With r2SCAN+rVV10, we obtain for the reaction Mo(cht)(CO)3 → C10H7MoO3* + H* (by C-H scission; Mo(cht)(CO)3 = tricarbonyl(cycloheptatriene)molybdenum) at a full inhibitor layer of acetylacetone (enol) (bound by Hacac → C5H7O2* + ½ H2; 2.7 per nm²), less one molecule per cell, on clean W(110) surface (1.48 nm² surface unit cell) (remark: not checked against measurements) a transition-state energy relative to the separated reactants of -3.64 eV, a reaction barrier from the adsorbed state of 0.51 eV, an inhibitor-induced shift in transition-state energy (inhibited minus uninhibited surface, each at its best site) of 2.47 eV and a ΔE_r for forming the adsorbed products from the non-interacting reactants of -4.38 eV.
Calculations on the gas-phase reaction Sc(iPr)3 → Sc(iPr)2 + iPr with a collision-limit estimate on ωB97M-V//PBE0-D3(BJ) (remark: not checked against measurements) yield a log10 of the upper limit to the high-pressure-limit rate constant (s⁻¹) at 200 °C of -9.8, a log10 of the upper limit to the high-pressure-limit rate constant (s⁻¹) at 300 °C of -4.6 and a log10 of the upper limit to the high-pressure-limit rate constant (s⁻¹) at 400 °C of -1.0.
Calculations on a C atom (in C7H6O; bonded to H, O and C, and to O of the surface) of reacted benzaldehyde (inserted into a surface Si-O bond) on amorphous SiO2 with 4.1 OH per nm² (coverage 0.69 per nm²) with HSE06 ΔSCF on r2SCAN+rVV10 geometries (remark: not checked against measurements; one small patch, and a learned potential made the glass; the surface is metastable, as it has a lower form; other products may be lower) yield a core-level C 1s binding-energy shift (relative to C bonded to H, O and C in gaseous benzaldehyde) of 0.95 eV.
With CCSD(T)//ωB97X-D3(BJ), we obtain for the gas-phase dissociation SiH2(tBu) → SiH2 + tBu (remark: not checked against measurements) a bond strength (BDE, 0 K) of 2.37 eV.
Calculations on the gas-phase dissociation GaMe3(SMe2)⁻ (in loosely held pieces) → GaMe2(SMe2) + CH3⁻ with ωB97M-V//ωB97X-D3(BJ) (remark: not checked against measurements) yield an energy of dissociation at 0 K of 3.34 eV.
With r²SCAN, we obtain for a mercury dopant on a gallium site (Hg_Ga) in β-gallia (C2/m) (Ga site with O coordination number 6 and average bond distance 2.00 Å, supercell moment 1 μB for charge 0, 0 μB for charge -1) (remark: such energies were too low in their lab check) a vertical photoluminescence energy for electron capture at charge 0 of 1.11 eV and a vertical absorption energy for exciting an electron from the defect at charge -1 to the conduction band of 2.75 eV.
Calculations on the gas-phase reaction Hf(MeCp)2(CH3)2 + Si(NH2)4 → Hf(NHSi(NH2)3)(MeCp)2(CH3) + CH4 (second reactant: a molecular model of an amino group; surface modeled: silicon nitride) with PW6B95-D3(BJ)//ωB97X-D3(BJ) (remark: not checked against measurements) yield a molar reaction enthalpy Δ_rH at T = 298 K of -120.1 kJ/mol.
With r²SCAN, we obtain for an O atom (bonded to 2 In and 2 Zn; 3.08 Å from the defect) at an O vacancy holding two H (charge +2; as one H on metal and a hydroxyl; the missing O was bonded to 2 In and 1 Zn; nearest metals Zn at 1.9 Å, In at 2.0 Å, In at 2.3 Å, In at 3.2 Å and In at 3.4 Å) in amorphous indium zinc oxide with an atomic In:Zn ratio of 1:1 (remark: such values missed their lab check; a learned potential made the glass) a C_Q(¹⁷O) of -3.02 MHz and a η_Q of 0.28.
With r²SCAN, we obtain for an O atom (bonded to 2 In and 2 Zn; 3.86 Å from the defect) at an O vacancy (charge 0; the missing O was bonded to 2 In and 1 Ga; nearest metals In at 2.0 Å, In at 2.4 Å, Ga at 2.6 Å, Zn at 3.1 Å and In at 3.8 Å) in amorphous multicomponent oxide with In, Ga and Zn cations in a mole ratio of 1:1:2 (remark: such values missed their lab check; a learned potential made the glass) a C_Q(¹⁷O) of 3.10 MHz and a η_Q of 0.85.
With HSE06 ΔSCF on r2SCAN+rVV10 geometries, we obtain for a surface N atom (bonded to H and 3 Al; level with the adsorbate-free surface's top heavy atom) beside reacted HF (split into F (on Al) and H (on N)) on pristine AlN (101̄0) facet (surface coverage 1.08 nm⁻²) (remark: its lab check passed, but had no case like this; other products may be lower) a BE(N 1s) relative to E_vac of the surface prior to adsorption (single-line experimental calibration) of 402.31 eV and a N 1s core-level shift with respect to the substrate line of 1.19 eV.
Calculations on a free-standing Hf₀.₅Zr₀.₅O₂ slab (parent phase: polar orthorhombic Pca21, orientation: (111), cation layers: 8) (spontaneous polarization along c, Hf/Zr/Hf/Zr plane sequence, 1 OH⁻/45 Å² added to the + face, 1 H⁺/45 Å² to the − face) with r2SCAN+rVV10 (remark: not checked against measurements) yield an average cation–OH bond length for 2-fold coordinated OH on the negative polar surface of 2.20 Å and a ⟨q_Bader⟩ for OH coordinated by 2 cations on the negative polar face of -0.71 e.
With LDA, we obtain for gadolinium- and cerium-doped Pca2_1 ZrO₂ with the two dopants on 6.25% and 3.12% of the cation sites respectively and 1.56% of the O sites vacant for charge compensation (stress-free, one Zr₂₉Gd₂CeO₆₃ SQS, most favourable unconstrained ferroelectric reversal path identified in a cell of 32 f.u.) (remark: not checked against measurements) an activation barrier for ferroelectric switching of 25.7 meV per formula unit.
Calculations on the gas-phase reaction Ti2Br8 → 2 TiBr4 with CCSD(T)//PBE0-D3(BJ) (remark: not checked against measurements) yield an enthalpy of dissociation at 298 K of 15.6 kJ/mol.
Calculations on an O atom (neighbours Ga at 1.85 Å (which has 4 O), Ga at 1.86 Å (4 O), In at 2.21 Å (5 O); 2.96 Å from the defect) at an O vacancy holding one H (charge +1; as H on metal; the missing O was bonded to 2 In and 1 Ga; nearest metals Ga at 2.0 Å, In at 2.1 Å, In at 2.7 Å, Ga at 3.0 Å and Zn at 3.3 Å) in low-density non-crystalline InGaZnO₄ (mass density 5.53 g/cm³) with LAK ΔSCF on r2SCAN geometries (remark: not checked against measurements; a learned potential made the glass; without the cell's charged background, about 0.2 eV higher per unit of positive charge) yield an O 1s core-level shift (CLS) from the mean O binding energy in the pristine film of 0.25 eV.
With transition-state theory on PBEsol, we obtain for a single molybdenum atom on the (0001) face of titanium (remark: the same calculation in r2SCAN+rVV10 missed its lab check on barriers; the search for paths was incomplete; a saddle lies slightly off the traced path; a lower route may have been missed; the program warned about an electronic state; functionals disagree on its spin) a jump rate per path along the easiest diffusion direction at 25 °C of 2.4e+08 s⁻¹, a jump rate per path along the easiest diffusion direction at 100 °C of 1.4e+09 s⁻¹, a jump rate per path along the easiest diffusion direction at 250 °C of 1.1e+10 s⁻¹ and a jump rate per path along the easiest diffusion direction at 400 °C of 3.4e+10 s⁻¹.
Calculations on the reaction Ru(dmpd)2(g) + 3 CH3CH2OH(g) → Ru(s) + 3 CH3CHO(g) + 7 C2H4(g) (dmpd: 2,4-dimethylpentadienyl) with ωB97M(2) with measured sublimation enthalpies (remark: the same calculation in ωB97M-V missed its lab check) yield a heat of reaction at 298 K (ΔH) of 5.08 eV.
Calculations on a hydroxyl's O at an O vacancy holding two H (charge +2) in amorphous In-Ga-Zn oxide (In:Ga:Zn = 1:1:4) with HSE06 ΔSCF on r2SCAN geometries (remark: a learned potential made the glass; without the cell's charged background, about 0.2 eV higher per unit of positive charge) yield an avg. ΔBE(O 1s) (4 sites, vs. mean O BE of the defect-free film) of 1.46 eV, a lowest O 1s core-level shift among 4 sites, relative to the mean O 1s binding energy of the defect-free film of 0.86 eV and a highest O 1s core-level shift among 4 sites, relative to the mean O 1s binding energy of the defect-free film of 1.79 eV.
With LDA, we obtain for t-phase ZrO₂ (P42/nmc) with 6.25 cation % Al filled layer by layer into adjacent cation planes stacked along [010] of the polar phase and compensating vacancies at 1.56% of the O positions (unstrained Zr₃₀Al₂O₆₃ supercell) (remark: not checked against measurements) a direction-averaged optical permittivity of 5.47.
Calculations on O-bound H⁺ at the 180° DW on (100) in o-Hf₀.₅Zr₀.₅O₂ (Pca2_1) (tetragonal pattern: kept, polar layers: in register, cation order: alternating planes along c, defect charge: +1, position in nonpolar parent cell: (0.25, 0.75, 0.25), O site coordination: 3, wall area per defect: 51 Å²) with LDA on r2SCAN+rVV10 geometries (remark: not checked against measurements; the fixed cell favours places midway through a step; uncorrected for its images' field, which can attract the wall) yield a defect binding energy at the domain wall, where positive values favor binding of 0.074 eV.
With r²SCAN, we obtain for an ordered alloy with silicon at a site fraction x = 1/2 on the germanium sublattice of germanium (Fd3̄m) (GeSi (F4̄3m), uncharged cell, pure shear stress on (111) along [112̄], other stresses zero) a strain normal to the shear plane at 1.4% shear strain of 0.0 %, a strain normal to the shear plane at 3.5% shear strain of 0.0 %, a strain normal to the shear plane at 7% shear strain of 0.1 %, a strain normal to the shear plane at 10.5% shear strain of 0.2 %, a strain normal to the shear plane at 14% shear strain of 0.2 % and a strain normal to the shear plane at 17.5% shear strain of 0.2 %.
Calculations on Si replacing Cu at the (211) twin in θ CuAl₂ (A = 0.74 nm² per solute) with RPBE (remark: not checked against measurements) yield an E_seg at the most stable segregation site, relative to a substitutional site in bulk CuAl₂ (negative if bound) of -0.13 eV.
With PBE0-D3(BJ), we obtain for the gas-phase reaction [La(SiH3)3]2 → 2 La(SiH3)3 (remark: not checked against measurements; a species has a lower, rearranged form) a dissociation enthalpy at 298 K of 387.6 kJ/mol and a molar reaction entropy Δ_rS_m at 298 K and 1 bar of 316 J/(mol K).
With PBEsol, we obtain for B substituting for Si at the coincidence interface of B20 CoSi(001) with O-terminated α-quartz SiO2(0001) (one solute atom per 1.54 nm², matched at 8:7 surface cells, rotated by 0°, SiO2 strained by 2.9% and 1.8%) (remark: the same calculation in r2SCAN missed its lab check; an idealized interface, with no sites tried inside the SiO2; the partner has distorted; the host has moments that may be an artifact; the interface was relaxed in a higher electronic state; the conductor would break within itself first; the fracture surfaces are metastable; the bare oxygen-rich face may have a lower form) an effect of solute on work of separation, per solute atom, Rice-Wang (positive = cohesion-enhancing, negative = embrittling), CoSi-side fracture surface carrying the solute of -0.39 eV.
Calculations on the band of the N-H stretch of NH bonded to two Si (one mode per cell) at the reacting site after the step N-HfCl3* + NH3 → N-HfCl2(NH2)* + HCl (earlier: HfCl4 binds at N-H and loses Cl as HCl) on β-Si₃N₄(0001) with 6.0 NH₂/nm² and 6.0 NH/nm² (1.5 nm² supercell) with PBEsol (remark: not checked against measurements; the product may have lower forms; rough, from few k-points) yield a total in-plane IR intensity per cell (both components added) of 85 km/mol.